Within HSE06, a complex of a H interstitial and vanadium substituting for Si in 4H-silicon carbide (P6₃mc, no. 186) (4H polytype, charge -2, spin 1, on the quasi-cubic site of Si, about Cs symmetry, nucleus: Si with 4 C at 1.83 to 1.93 Å and 1 H at 1.87 Å, 2.94 Å from the atom with the most spin, mean of 2 alike) (remark: the isotropic part lacks core polarization) is found to have an isotropic ²⁹Si hyperfine coupling a of -17.5 MHz and an axial ²⁹Si hyperfine coupling b (A∥ = a + 2b) of -0.76 MHz.